a cubic CaS (100)/orthorhombic Au2O3 (110) stack was studied in r2SCAN+rVV10 with HSE06 band edges, where its barrier height for holes going from CaS to Au2O3 equals 0.155 eV and its barrier height for electrons going from Au2O3 to CaS equals 1.05 eV.
tetragonal FePt (001)/cubic PbSe (100) was studied in r2SCAN+rVV10 (remark: this method failed a lab check: work of separation), where its ideal work of separation equals 1.98 J m-2.
a rhombohedral MgCN2 (01-12)/trigonal CaMg2N2 (10-11) stack was studied in r2SCAN+rVV10 with HSE06 band edges, where its barrier height for holes going from MgCN2 to CaMg2N2 equals -2.00 eV and its barrier height for electrons going from CaMg2N2 to MgCN2 equals -0.276 eV.
Within r2SCAN, LiBaN (P63/mmc) is found to have an ε_misfit on Si(111) (best match with symmetry retained) of 0.5 %, a minimal coincident interface area (MCIA) with Si(111) at 2% tolerance of 13 Å², an epitaxial strain on Si(111) (best simple symmetry-preserving lattice match) of 0.5 % and a lattice mismatch strain with Si(111) at the best simple match of 0.5 %.
MgIn2F4 (P42/mbc) was studied in r2SCAN+rVV10, where its calculated band-gap energy equals 1.78 eV.
marcasite-type NiSb2 (010)/β-TeO3 (01-12), coincidence cell 2 was studied in r2SCAN+rVV10 (remark: this method failed a lab check: work of separation), where its ideal work of separation equals 2.08 J m-2.
Within r2SCAN, Y3BiTa2O12 (P2/c) (partner: Ag(111)) is found to have a work of adhesion W_ad on Ag(111) (r2SCAN) of 0.64 J m-2 and a W_ad/W_coh with Ag(111) (r2SCAN) of 0.35.
Within r2SCAN+rVV10, C2/m CuAl(001) on Fm-3m RbBr(110) is found to have a shortest interatomic distance across the interface of 2.52 Å and a dipole-induced potential shift at the interface of 1.59 eV.
a tetragonal AgInSe2 (110)/cubic InP (110) stack was studied in r2SCAN+rVV10 with HSE06 band edges, where its barrier height for holes going from AgInSe2 to InP equals -0.0279 eV and its barrier height for electrons going from InP to AgInSe2 equals -0.527 eV.
an orthorhombic AlInN2 (010) [wurtzite (10-10)]/trigonal SiO2 (10-10) stack was studied in r2SCAN+rVV10 with HSE06 band edges, where its barrier height for holes going from AlInN2 to SiO2 equals 2.41 eV and its barrier height for electrons going from SiO2 to AlInN2 equals -2.94 eV.
Within r2SCAN+rVV10 with HSE06 band edges, Fm-3m CaTe(100) on P-3m1 CaMg2As2(0001) is found to have a barrier height for holes going from CaTe to CaMg2As2 of -0.631 eV and a barrier height for electrons going from CaMg2As2 to CaTe of -0.449 eV.
antifluorite K2Te (111)/orthorhombic Ta3N5 (110) was studied in r2SCAN+rVV10, where its ideal work of separation equals 0.529 J m-2, its shortest interatomic distance across the interface equals 2.77 Å and its dipole-induced potential shift at the interface equals -2.06 eV.
cubic PbTe (100)/tetragonal Rb2CaH4 (001) was studied in r2SCAN+rVV10, where its ideal work of separation equals 0.392 J m-2, its shortest interatomic distance across the interface equals 2.96 Å and its dipole-induced potential shift at the interface equals 1.88 eV.
Within r2SCAN, a (311) slab of Zr6In2N (Fm-3m) is found to have a surface energy γ of 1.75 J m-2.
Al5TiO9 (P-1) was studied in r2SCAN, where its first-step mass gain due to Ni uptake equals 7.7 %.
a rock-salt NaI (110)/orthorhombic Zn2SnO4 (100) [spinel (110)] stack was studied in r2SCAN+rVV10 with HSE06 band edges, where its barrier height for holes going from NaI to Zn2SnO4 equals 0.929 eV and its barrier height for electrons going from Zn2SnO4 to NaI equals 2.58 eV.